First-principles data

r2SCAN+rVV10 gives a shorted capacitor of wurtzite Al0.67Sc0.33N (0001) between N-ended WN(0001) electrodes (8 cation planes thick, ordered alloy with zigzag chains of the rarer cation, NiAs-type WN strained to fit the film, abrupt single-domain model, at the interface that the polarization points toward) (remark: not checked against measurements; an electrode reconstructed) an areal density of contacts between scandium in the film and tungsten in the electrode of 10.9 per nm², a min. contact length (film Sc to electrode W) of 3.18 Å, an avg. contact length, film Sc to electrode W of 3.55 Å, an areal density of contacts between aluminum in the film and tungsten in the electrode of 3.6 per nm², a min. contact length (film Al to electrode W) of 3.31 Å and an avg. contact length, film Al to electrode W of 3.31 Å.